DFT results

We ran r2SCAN+D3(BJ) on K$_{2}$AuAgS$_{2}$ (space group C2/m) and found that its enthalpy of formation is -0.81 eV per atom. When Sc$_{4}$BSe$_{3}$ (space group Cmmm) is calculated with DFT-r2SCAN, the enthalpy of formation is -1.58 eV per atom. When LuMg$_{5}$Pd$_{3}$Zn$_{3}$ (space group Imm2) is calculated with WC, the enthalpy of formation is -0.45 eV per atom. When Pd$_{2}$AgGa$_{2}$ (space group P$\bar{3}$m1) is calculated with r2SCAN-L, the enthalpy of formation is -0.32 eV per atom. We ran DFT-r2SCAN on CdMgZn$_{3}$STe$_{4}$ (space group Cm) and found that its enthalpy of formation is -0.71 eV per atom. When CoPtSi$_{2}$ (space group Pmn2$_{1}$) is calculated with DFT-HSE06 (remark: doubtful: it includes the strain energy of another functional's geometry), the enthalpy of formation is -0.58 eV per atom. We ran DFT-PBEsol on BaAgO$_{2}$ (space group P4/mmm) and found that its enthalpy of formation is -1.51 eV per atom. When YPd$_{2}$Ag$_{4}$ (space group I4/mmm) is calculated with DFT-PBEsol, the enthalpy of formation is -0.24 eV per atom. When BaAuGe (space group P$\bar{6}$m2) is calculated with DFT-HSE06 (remark: doubtful: it includes the strain energy of another functional's geometry), the enthalpy of formation is -0.64 eV per atom. We ran DFT-PBEsol on Zr$_{4}$AgCu (space group I422) and found that its enthalpy of formation is -0.06 eV per atom. We ran optB88-vdW on BaSrSnO$_{4}$ (space group Cmcm) (remark: doubtful: it includes the strain energy of another functional's geometry) and found that its enthalpy of formation is -2.67 eV per atom. When ZnHg$_{3}$S$_{4}$ (space group I$\bar{4}$2m) is calculated with WC (remark: doubtful: it includes the strain energy of another functional's geometry), the enthalpy of formation is -0.35 eV per atom. We ran DFT-HSE06 on CuCo2Al3 (space group P4/mmm) and found that its enthalpy of formation is -0.36 eV per atom. When GaGeP (space group P3m1) is calculated with optPBE-vdW, the enthalpy of formation is -0.25 eV per atom. We ran PET-OMat-S (machine-learned potential) on WZr$_{4}$TiN$_{6}$ (space group P4mm) and found that its enthalpy of formation is -1.46 eV per atom. We ran DFT-PBEsol on In$_{3}$GaPAs$_{3}$ (space group Amm2) and found that its enthalpy of formation is -0.20 eV per atom.